Relaxed structures from a DFT study of an As vacancy near the interface of Al2O3 on cation-terminated In0.5Ga0.5As(001)

They can include metastable forms and reference structures, such as a clean host or a free molecule. Learned potentials proposed many of the starting structures, and made any amorphous part.

A periodic cell (Al58As47Ga28H2In28O98, charge -1), relaxed in HSE06:
261
Lattice="11.849 0 0 0 11.7451 0 0.4268 0.5867 31.418" pbc="T T T"
In 6.48 5.636 0.033
In 0.475 0.11 0.075
Ga 9.066 3.141 0.085
O 7.843 10.577 0.128
Ga 2.655 3.304 0.253
In 11.398 6.596 0.275
In 6.119 0.042 0.477
Ga 2.889 9.155 0.827
Ga 8.939 9.257 0.847
As 4.377 4.709 1.537
As 7.634 1.798 1.659
As 10.238 4.694 1.661
As 1.665 1.657 1.836
As 7.505 7.447 1.76
As 1.523 7.458 1.818
As 10.535 10.751 1.879
As 4.407 10.593 2.008
In 5.909 3.229 3.106
In 11.862 3.188 3.137
Ga 9.003 0.335 3.23
Ga 3.067 6.052 3.197
Ga 8.858 6.045 3.259
In 5.968 8.928 3.308
In 0.051 9.083 3.331
Ga 2.982 0.304 3.406
As 1.649 4.596 4.644
As 7.611 10.504 4.629
As 4.441 1.748 4.73
As 10.291 1.798 4.727
As 7.496 4.596 4.71
As 4.309 7.542 4.738
As 10.275 7.532 4.689
As 1.656 10.503 4.807
In 6.005 0.184 6.16
In 11.858 0.262 6.19
Ga 2.998 3.157 6.175
Ga 8.894 3.18 6.209
In 5.932 6.08 6.199
In 11.896 6.069 6.151
Ga 2.989 9.012 6.25
Ga 8.919 9.026 6.155
As 7.527 7.579 7.633
As 4.398 10.473 7.649
As 10.278 10.491 7.625
As 1.636 1.691 7.657
As 7.557 1.674 7.653
As 4.338 4.607 7.654
As 10.282 4.63 7.656
As 1.613 7.522 7.665
Ga 3.003 0.176 9.111
Ga 8.925 0.202 9.122
In 5.939 3.134 9.118
In 11.881 3.156 9.149
Ga 2.962 6.033 9.147
Ga 8.884 6.1 9.111
In 11.85 9.007 9.111
In 5.927 8.987 9.178
As 4.371 1.638 10.57
As 10.294 1.658 10.591
As 1.613 4.602 10.647
As 7.484 4.649 10.58
As 4.336 7.464 10.617
As 10.268 7.532 10.572
As 1.629 10.436 10.564
As 7.543 10.485 10.583
Ga 8.901 3.188 11.996
Ga 8.884 8.985 12.034
Ga 3.014 3.068 12.068
In 11.844 6.098 12.115
Ga 2.907 8.881 12.066
In 11.924 11.927 12.056
In 5.985 11.967 12.081
In 5.874 6.016 12.2
As 4.339 10.389 13.38
As 10.297 10.442 13.448
As 1.622 1.665 13.544
As 7.573 1.764 13.505
As 10.25 4.575 13.513
As 7.558 7.516 13.543
As 4.239 4.507 13.653
As 1.549 7.5 13.669
Ga 9.089 0.326 14.831
Ga 2.971 11.794 14.831
In 5.906 9.012 14.931
Ga 9.002 6.093 15.041
In 5.966 3.174 15.067
In 0.225 3.405 15.052
In 11.671 8.909 15.067
In 2.278 5.413 15.408
As 7.649 10.582 16.125
As 4.662 1.204 16.295
As 4.393 7.383 16.297
As 1.537 10.495 16.339
As 10.456 1.696 16.42
As 7.631 4.56 16.549
As 10.413 7.29 16.707
Ga 2.966 8.894 17.542
Ga 8.843 8.981 17.476
In 6.378 6.529 17.734
In 0.377 0.464 17.971
Ga 8.943 2.888 17.958
In 6.535 11.934 18.026
Ga 3.491 1.905 18.181
Ga 2.052 5.735 18.154
O 1.625 7.631 18.249
O 7.373 8.21 18.42
O 1.681 2.069 18.58
O 7.947 1.52 18.907
O 4.437 3.275 19.025
H 9.706 3.729 19.021
O 3.325 9.892 18.977
O 8.802 10.191 19.076
O 3.47 5.969 19.515
O 0.997 4.725 19.624
O 4.071 0.837 19.657
Al 0.904 8.259 19.677
Al 7.295 9.382 19.746
O 5.959 10.566 19.696
Al 4.73 4.784 19.798
O 6.128 5.863 19.777
O 11.347 9.259 19.825
O 11.696 11.729 19.935
Al 1.281 3.013 20.014
Al 10.203 10.679 20.1
Al 4.159 10.855 20.088
Al 8.08 1.498 20.725
Al 4.464 2.288 20.713
O 11.854 7.079 20.681
O 11.592 2.57 20.768
O 2.273 8.314 20.849
O 6.347 2.207 20.927
Al 3.19 6.861 20.995
O 9.658 0.573 21.089
O 2.679 2.985 21.121
Al 0.548 5.528 21.133
O 7.214 8.292 21.196
Al 6.279 6.749 21.327
O 4.858 4.055 21.421
O 8.637 3.136 21.474
Al 10.936 8.45 21.454
O 9.559 9.697 21.491
Al 11.514 0.87 21.561
O 3.278 10.64 21.752
Al 10.376 3.307 21.879
Al 6.824 3.709 21.916
O 2.199 5.691 21.937
O 7.452 11.957 21.931
O 4.634 6.975 21.954
O 11.021 4.954 22.118
O 4.411 1.181 22.219
O 7.025 5.481 22.332
Al 2.194 9.296 22.341
O 1.323 0.958 22.358
Al 3.114 4.142 22.452
O 9.851 7.46 22.488
Al 8.452 8.643 22.533
O 0.372 9.142 22.509
Al 6.098 1.101 22.627
Al 9.074 11.504 22.776
Al 2.932 12.098 22.816
O 10.943 11.508 23.007
O 11.088 2.393 23.22
O 6.624 2.725 23.364
Al 10.35 6.05 23.401
O 2.899 8.142 23.547
O 1.654 3.804 23.603
O 4.198 4.824 23.697
O 8.572 10.02 23.717
Al 1.102 2.102 23.752
Al 3.827 6.618 23.806
Al 11.891 10.314 23.812
O 8.934 1.195 23.933
O 7.596 7.741 23.855
Al 7.391 6.02 24.008
O 1.875 10.408 24.009
O 9.039 5.215 24.208
O 2.851 1.338 24.336
O 6.273 0.491 24.388
O 11.78 6.4 24.395
Al 7.438 1.798 24.593
Al 1.212 5.156 24.716
O 5.267 6.861 24.768
Al 10.38 1.731 24.877
Al 2.443 9.025 25.015
Al 8.197 8.987 25.124
O 12.15 1.492 25.203
Al 5.099 4.757 25.234
O 6.867 4.86 25.221
O 2.648 6.005 25.232
O 11.075 9.62 25.21
O 6.387 9.597 25.427
O 9.502 7.63 25.556
Al 8.601 4.188 25.7
Al 11.43 7.823 25.667
O 10.297 3.407 25.769
Al 3.74 1.538 25.864
O 4.667 3.109 25.946
Al 5.422 8.211 25.912
Al 6.134 11.284 25.873
O 7.896 2.571 26.046
O 1.285 8.365 26.14
O 3.75 8.835 26.157
O 9.799 0.555 26.28
O 1.069 4.365 26.3
O 4.631 11.892 26.533
O 8.637 9.759 26.699
Al 10.33 10.558 26.681
Al 0.784 1.103 26.819
O 4.561 5.421 26.897
Al 2.653 5.167 27.001
O 11.183 6.628 27.028
Al 9.418 6.708 27.049
O 12.138 11.231 27.044
O 2.437 1.549 27.103
Al 11.462 3.714 27.088
O 6.621 7.519 27.078
O 8.77 5.097 27.24
O 6.994 12.113 27.225
Al 8.51 1.339 27.373
Al 2.632 8.166 27.535
Al 4.88 3.725 27.712
O 11.591 2.114 27.855
O 1.955 6.525 27.951
Al 7.677 8.887 28.032
Al 5.635 6.382 28.109
O 3.131 3.874 28.189
O 10.869 9.498 28.195
O 4.21 7.638 28.329
O 6.297 4.668 28.439
Al 12.15 6.26 28.428
Al 5.45 12.196 28.356
O 4.935 2.165 28.464
O 8.809 2.733 28.51
O 8.901 7.509 28.465
O 6.114 9.739 28.456
O 2.005 9.586 28.637
Al 0.408 10.461 28.593
Al 3.104 2.018 28.748
Al 8.033 4.275 28.706
O 11.789 4.548 28.676
O 9.262 12.124 28.846
O 3.748 11.957 29.131
Al 10.626 1.43 29.224
Al 10.032 8.52 29.449
Al 5.216 8.598 29.408
O 8.496 9.564 29.492
O 11.485 7.234 29.667
Al 3.061 10.521 29.733
O 11.793 11.8 29.707
O 6.16 7.125 29.752
Al 8.085 11.208 29.781
O 6.533 12.084 29.837
O 1.729 2.166 29.892
Al 0.648 3.567 30.017
O 8.305 4.773 30.434
O 10.896 2.711 30.545
O 4.184 9.401 30.553
H 4.111 3.232 30.687
O 1.496 4.661 31.077
O 10.43 8.788 31.188
O 2.15 10.793 31.208

A periodic cell (Al58As47Ga28H2In28O98, charge -1), relaxed in HSE06:
261
Lattice="11.849 0 0 0 11.7451 0 0.4268 0.5867 31.418" pbc="T T T"
In 6.484 5.657 0.024
In 0.494 0.12 0.076
Ga 9.068 3.152 0.074
O 7.859 10.591 0.124
Ga 2.658 3.328 0.253
In 11.408 6.614 0.269
In 6.137 0.059 0.477
Ga 2.908 9.171 0.827
Ga 8.957 9.275 0.845
As 4.389 4.738 1.542
As 7.648 1.819 1.664
As 10.25 4.712 1.658
As 1.681 1.682 1.842
As 1.537 7.481 1.822
As 7.52 7.47 1.762
As 10.552 10.774 1.879
As 4.424 10.616 2.01
In 11.888 3.226 3.147
In 5.933 3.267 3.109
Ga 9.029 0.367 3.237
Ga 3.094 6.091 3.206
Ga 8.885 6.076 3.26
In 5.997 8.965 3.317
In 0.081 9.118 3.335
Ga 3.012 0.341 3.412
As 7.639 10.543 4.645
As 4.472 1.789 4.738
As 10.318 1.832 4.738
As 1.68 4.642 4.656
As 7.525 4.632 4.718
As 10.305 7.57 4.694
As 4.339 7.585 4.757
As 1.684 10.544 4.815
In 6.045 0.24 6.177
In 11.897 0.307 6.207
Ga 3.038 3.209 6.185
Ga 8.928 3.224 6.223
In 0.091 6.129 6.165
In 5.977 6.129 6.213
Ga 8.961 9.072 6.167
Ga 3.027 9.071 6.268
As 10.318 10.538 7.648
As 7.593 1.727 7.685
As 1.674 1.751 7.668
As 4.386 4.656 7.672
As 10.332 4.676 7.659
As 1.647 7.594 7.693
As 7.584 7.622 7.652
As 4.43 10.546 7.674
Ga 3.042 0.265 9.142
Ga 3.014 6.099 9.149
Ga 8.961 6.148 9.128
Ga 8.981 0.263 9.15
In 5.987 3.198 9.162
In 11.92 3.207 9.166
In 5.985 9.056 9.17
In 11.899 9.088 9.161
As 4.382 1.744 10.631
As 10.355 1.715 10.638
As 1.658 4.669 10.65
As 7.592 4.686 10.605
As 4.395 7.535 10.608
As 10.356 7.558 10.616
As 7.595 10.541 10.596
As 1.65 10.568 10.612
Ga 2.965 8.984 12.018
Ga 8.959 9.037 12.027
In 6.033 0.303 12.071
Ga 2.986 3.168 12.147
Ga 9.012 3.254 12.079
In 5.975 6.088 12.148
In 12.01 0.348 12.187
In 11.919 6.099 12.188
As 4.361 10.487 13.354
As 10.364 10.483 13.448
As 7.615 1.816 13.527
As 7.625 7.571 13.53
As 4.345 4.629 13.645
As 10.41 4.566 13.667
As 1.667 7.592 13.65
As 1.601 1.914 13.766
Ga 9.077 0.302 14.832
In 5.993 9.135 14.838
Ga 2.994 11.91 14.802
Ga 9.057 6.123 15.024
In 5.991 3.208 15.102
In 11.725 8.94 15.08
Ga 3.064 6.133 15.194
In 12.009 3.552 15.703
As 7.669 10.591 16.154
As 4.692 1.218 16.295
As 1.576 10.557 16.288
As 4.593 7.626 16.387
As 10.372 1.549 16.502
As 7.71 4.546 16.544
As 10.448 7.313 16.699
Ga 2.902 8.936 17.529
Ga 8.864 8.983 17.493
In 1.737 5.549 17.62
In 6.472 6.455 17.762
In 0.353 0.377 18.008
Ga 8.926 2.798 18.009
O 1.556 7.681 18.106
In 6.5 11.899 18.054
Ga 3.473 1.838 18.181
O 7.414 8.165 18.43
O 1.665 1.973 18.592
O 7.883 1.483 18.948
O 4.417 3.211 19.009
O 3.284 9.891 18.974
H 9.667 3.676 19.055
O 8.773 10.183 19.076
O 3.416 5.898 19.391
O 4.083 0.784 19.649
O 0.898 4.608 19.564
Al 0.855 8.192 19.593
O 5.939 10.503 19.694
Al 4.663 4.744 19.751
O 6.093 5.806 19.759
O 11.309 9.21 19.782
Al 7.29 9.337 19.756
Al 1.239 2.935 20.009
O 11.681 11.664 19.975
Al 10.177 10.637 20.109
Al 4.142 10.809 20.099
O 11.803 7.011 20.597
Al 4.429 2.242 20.713
Al 8.037 1.455 20.756
O 11.551 2.497 20.773
O 2.221 8.242 20.776
Al 3.137 6.773 20.868
O 6.302 2.163 20.951
O 9.617 0.522 21.099
O 2.645 2.923 21.107
Al 0.501 5.458 21.051
O 7.179 8.239 21.195
Al 6.224 6.703 21.307
O 4.811 4.022 21.39
Al 10.911 8.384 21.41
O 8.597 3.094 21.486
O 9.531 9.62 21.461
Al 11.484 0.819 21.581
O 3.249 10.576 21.738
Al 10.343 3.258 21.875
Al 6.77 3.676 21.915
O 2.15 5.627 21.856
O 4.562 6.925 21.886
O 7.411 11.922 21.958
O 10.995 4.906 22.089
O 4.365 1.116 22.221
O 6.976 5.449 22.324
Al 2.163 9.219 22.276
O 1.293 0.91 22.372
Al 3.077 4.109 22.416
O 9.834 7.404 22.468
Al 8.437 8.592 22.523
O 0.344 9.088 22.473
Al 6.049 1.069 22.645
Al 9.038 11.483 22.794
Al 2.89 12.018 22.839
O 10.907 11.46 23.006
O 11.059 2.357 23.224
O 6.576 2.701 23.371
Al 10.336 5.997 23.38
O 2.861 8.099 23.509
O 1.634 3.77 23.59
O 4.167 4.794 23.662
Al 3.807 6.588 23.743
O 8.56 9.98 23.7
Al 1.088 2.069 23.751
Al 11.871 10.262 23.783
O 8.905 1.172 23.943
O 7.582 7.708 23.854
Al 7.367 5.989 23.993
O 1.856 10.375 23.975
O 9.014 5.182 24.193
O 2.827 1.291 24.346
O 6.245 0.471 24.405
O 11.756 6.361 24.384
Al 7.407 1.782 24.596
Al 1.196 5.124 24.7
O 5.242 6.839 24.718
Al 10.357 1.718 24.884
Al 2.425 8.986 24.98
Al 8.185 8.961 25.116
O 12.128 1.488 25.209
Al 5.064 4.742 25.209
O 6.837 4.841 25.213
O 2.633 5.976 25.207
O 11.062 9.591 25.197
O 6.374 9.578 25.413
O 9.486 7.61 25.551
Al 8.576 4.175 25.699
Al 11.412 7.792 25.651
O 10.275 3.395 25.776
Al 3.726 1.514 25.864
O 4.638 3.097 25.936
Al 5.408 8.183 25.871
Al 6.122 11.259 25.888
O 7.876 2.557 26.043
O 1.27 8.341 26.119
O 3.735 8.805 26.123
O 9.785 0.542 26.284
O 1.054 4.346 26.291
O 4.622 11.877 26.548
O 8.624 9.745 26.686
Al 10.321 10.542 26.666
Al 0.773 1.09 26.816
O 4.542 5.416 26.878
Al 2.635 5.155 26.983
O 11.165 6.612 27.025
Al 9.4 6.697 27.047
O 12.126 11.216 27.034
O 2.424 1.533 27.107
Al 11.45 3.701 27.085
O 6.598 7.507 27.058
O 8.741 5.093 27.234
O 6.988 12.098 27.233
Al 8.499 1.336 27.378
Al 2.621 8.154 27.515
Al 4.863 3.721 27.699
O 11.583 2.103 27.858
O 1.942 6.515 27.935
Al 7.661 8.883 28.022
Al 5.613 6.379 28.097
O 3.115 3.866 28.18
O 10.856 9.492 28.189
O 4.192 7.633 28.324
O 6.269 4.67 28.438
Al 12.139 6.254 28.422
O 6.099 9.736 28.442
Al 5.442 12.191 28.359
O 4.925 2.163 28.46
O 8.762 2.733 28.511
O 8.885 7.506 28.461
O 1.999 9.578 28.627
Al 0.401 10.448 28.582
Al 3.096 2.012 28.743
Al 8.004 4.277 28.704
O 11.783 4.54 28.672
O 9.265 12.129 28.854
O 3.74 11.956 29.137
Al 10.644 1.408 29.234
Al 10.019 8.519 29.442
Al 5.204 8.597 29.395
O 8.481 9.563 29.484
O 6.153 7.129 29.739
O 11.475 7.23 29.662
Al 3.051 10.516 29.728
O 11.808 11.787 29.707
Al 8.084 11.209 29.778
O 6.528 12.078 29.842
O 1.729 2.168 29.9
Al 0.648 3.571 30.015
O 8.299 4.784 30.43
O 10.897 2.709 30.542
O 4.182 9.401 30.548
H 4.119 3.271 30.684
O 1.494 4.671 31.072
O 10.436 8.803 31.177
O 2.156 10.797 31.212

A periodic cell (Al58As47Ga28H2In28O98, charge -2, net moment 1 μB), relaxed in HSE06:
261
Lattice="11.849 0 0 0 11.7451 0 0.4268 0.5867 31.418" pbc="T T T"
In 6.5 5.643 0.034
In 0.504 0.108 0.086
Ga 9.078 3.137 0.074
O 7.848 10.577 0.13
Ga 2.67 3.318 0.256
In 11.413 6.603 0.277
In 6.13 0.055 0.469
Ga 2.915 9.167 0.839
Ga 8.954 9.266 0.844
As 4.382 4.746 1.529
As 7.635 1.82 1.649
As 10.24 4.71 1.654
As 1.672 1.685 1.841
As 1.529 7.485 1.82
As 7.508 7.471 1.757
As 10.539 10.778 1.869
As 4.415 10.63 2.011
In 11.875 3.228 3.137
In 5.917 3.27 3.093
Ga 9.01 0.373 3.22
Ga 3.079 6.094 3.192
Ga 8.869 6.08 3.252
In 5.983 8.969 3.306
In 0.063 9.123 3.324
Ga 2.993 0.349 3.409
As 1.655 4.658 4.633
As 7.612 10.561 4.621
As 4.445 1.809 4.721
As 10.288 1.848 4.712
As 7.495 4.645 4.697
As 4.309 7.597 4.731
As 10.277 7.585 4.674
As 1.655 10.558 4.798
In 11.907 6.141 6.142
Ga 8.928 9.092 6.141
In 6.011 0.256 6.153
In 11.86 0.325 6.182
Ga 3.008 3.235 6.164
Ga 8.897 3.24 6.197
In 5.938 6.141 6.189
Ga 2.993 9.081 6.244
As 1.63 1.785 7.622
As 7.553 1.752 7.646
As 10.285 4.705 7.626
As 7.531 7.655 7.606
As 4.386 10.564 7.632
As 10.27 10.568 7.613
As 4.344 4.684 7.65
As 1.602 7.615 7.658
Ga 2.99 0.292 9.084
Ga 8.921 0.286 9.12
In 5.952 3.224 9.131
In 11.874 3.236 9.128
Ga 2.965 6.134 9.127
Ga 8.897 6.185 9.083
In 5.941 9.088 9.141
In 11.849 9.113 9.121
As 1.58 10.623 10.545
As 4.368 1.721 10.556
As 10.283 1.757 10.577
As 1.602 4.699 10.602
As 7.524 4.744 10.562
As 4.331 7.6 10.567
As 10.25 7.632 10.555
As 7.536 10.575 10.571
Ga 2.988 3.164 12.025
Ga 8.926 3.284 12.022
Ga 2.905 9.081 11.969
Ga 8.873 9.086 12.046
In 5.984 0.31 12.089
In 11.871 0.33 12.127
In 5.903 6.157 12.116
In 11.828 6.184 12.078
As 4.309 10.517 13.387
As 7.573 1.851 13.496
As 4.28 4.641 13.508
As 10.299 4.667 13.544
As 7.529 7.627 13.543
As 1.548 7.705 13.499
As 10.229 10.558 13.491
As 1.589 1.848 13.573
Ga 2.963 11.975 14.838
Ga 2.54 5.849 14.917
In 5.86 9.113 14.946
Ga 8.983 0.391 14.952
In 5.916 3.247 15.007
Ga 8.979 6.167 15.019
In 11.675 9.011 15.04
In 0.342 3.673 15.21
As 4.346 7.364 16.248
As 4.478 1.487 16.328
As 1.571 10.541 16.3
As 7.394 10.788 16.287
As 10.482 1.747 16.435
As 7.639 4.561 16.494
As 10.353 7.423 16.651
Ga 8.725 9.077 17.393
Ga 2.905 8.854 17.515
Ga 3.136 2.916 17.727
In 6.359 6.463 17.712
In 2.095 5.427 17.944
In 0.425 0.465 17.972
Ga 8.909 2.823 17.984
O 1.609 7.526 18.166
In 6.121 0.378 18.281
O 7.335 8.159 18.347
O 1.694 2.029 18.638
O 7.882 1.489 18.931
O 4.504 3.235 19.027
O 3.276 9.805 18.977
H 9.575 3.737 19.056
O 8.812 10.091 19.077
O 3.554 5.924 19.545
O 4.407 0.658 19.621
Al 0.925 8.131 19.636
O 0.941 4.588 19.737
Al 7.306 9.272 19.725
Al 4.793 4.737 19.836
O 6.198 5.802 19.782
O 11.386 9.161 19.812
O 5.933 10.339 19.773
O 11.702 11.639 19.917
Al 1.267 2.901 20.096
Al 10.222 10.569 20.07
Al 4.181 10.711 20.102
Al 4.471 2.166 20.609
Al 8.091 1.444 20.738
O 11.879 6.989 20.693
O 11.569 2.452 20.83
O 2.279 8.224 20.84
O 6.359 2.156 20.951
Al 3.227 6.791 20.999
O 9.657 0.485 21.083
O 2.719 2.883 21.125
Al 0.575 5.453 21.192
O 7.288 8.185 21.184
Al 6.316 6.684 21.334
O 4.883 3.995 21.44
Al 10.97 8.369 21.446
Al 11.514 0.75 21.533
O 8.649 3.068 21.517
O 9.603 9.613 21.484
O 3.257 10.574 21.75
Al 10.382 3.237 21.929
Al 6.817 3.651 21.934
O 2.247 5.626 21.97
O 4.67 6.927 21.971
O 7.456 11.918 21.957
O 4.396 1.128 22.211
O 11.038 4.884 22.166
Al 2.195 9.22 22.325
O 1.312 0.894 22.368
Al 3.174 4.053 22.443
O 7.042 5.419 22.356
O 9.885 7.395 22.509
Al 8.491 8.574 22.525
O 0.385 9.077 22.518
Al 6.083 1.063 22.618
Al 9.079 11.456 22.774
Al 2.933 12.043 22.813
O 10.951 11.452 23.006
O 11.087 2.387 23.305
O 6.618 2.677 23.386
Al 10.365 5.987 23.426
O 2.911 8.083 23.545
O 1.683 3.736 23.602
O 4.221 4.763 23.709
O 8.593 9.962 23.704
Al 1.089 2.048 23.757
Al 3.847 6.556 23.78
Al 11.904 10.26 23.81
O 7.613 7.69 23.861
O 8.95 1.128 23.957
Al 7.401 5.97 24.022
O 1.88 10.35 24.02
O 9.049 5.17 24.242
O 2.855 1.273 24.346
O 11.799 6.345 24.415
O 6.269 12.19 24.399
Al 7.448 1.74 24.588
Al 1.237 5.093 24.705
O 5.275 6.811 24.767
Al 10.385 1.697 24.909
Al 2.455 8.967 25.01
Al 8.211 8.946 25.116
O 12.158 1.442 25.228
Al 5.106 4.719 25.245
O 6.873 4.822 25.249
O 2.664 5.95 25.234
O 11.088 9.579 25.22
O 6.398 9.558 25.426
O 9.515 7.594 25.563
Al 8.6 4.146 25.725
Al 11.443 7.776 25.669
O 10.294 3.366 25.82
Al 3.748 1.497 25.863
Al 5.433 8.168 25.893
Al 6.144 11.245 25.882
O 7.901 2.522 26.043
O 4.665 3.075 25.967
O 1.297 8.32 26.149
O 3.761 8.784 26.16
O 9.811 0.521 26.314
O 1.081 4.319 26.302
O 4.645 11.861 26.553
O 8.644 9.723 26.695
Al 10.341 10.52 26.68
Al 0.801 1.062 26.833
O 4.562 5.392 26.909
Al 2.657 5.132 26.998
O 11.186 6.595 27.042
O 2.45 1.514 27.114
Al 11.482 3.676 27.101
Al 9.422 6.678 27.057
O 6.613 7.493 27.087
O 12.154 11.191 27.059
O 7.007 12.072 27.241
O 8.758 5.076 27.256
Al 8.512 1.318 27.388
Al 2.64 8.127 27.538
Al 4.879 3.699 27.727
O 11.614 2.078 27.88
O 1.961 6.488 27.957
Al 7.674 8.865 28.028
Al 5.626 6.362 28.121
O 3.13 3.843 28.202
O 10.87 9.473 28.205
Al 12.156 6.233 28.437
O 4.204 7.609 28.36
Al 5.454 12.167 28.355
O 4.943 2.141 28.484
O 8.755 2.714 28.524
O 6.282 4.653 28.468
O 8.902 7.489 28.469
O 6.111 9.721 28.455
Al 0.419 10.421 28.602
Al 8.016 4.264 28.717
O 11.799 4.52 28.684
O 2.013 9.548 28.652
Al 3.113 1.989 28.753
O 9.276 12.115 28.875
O 3.752 11.931 29.137
Al 10.666 1.379 29.246
Al 5.221 8.583 29.414
Al 10.029 8.501 29.451
O 8.492 9.547 29.493
O 11.488 7.214 29.673
Al 3.067 10.496 29.739
O 11.82 11.761 29.724
O 6.175 7.119 29.756
Al 8.088 11.192 29.782
O 6.532 12.059 29.842
O 1.746 2.144 29.91
Al 0.664 3.547 30.021
O 8.315 4.779 30.438
O 10.91 2.689 30.549
O 4.2 9.39 30.567
H 4.132 3.243 30.7
O 1.505 4.656 31.072
O 10.44 8.789 31.186
O 2.167 10.788 31.218
